Calculated properties

PET-OMAD-S (machine-learned potential) run on W5Mo3 (space group I-4m2, tetragonal) finished: lowest zone-centre optic mode frequency (negative when imaginary) = 126.8 cm^-1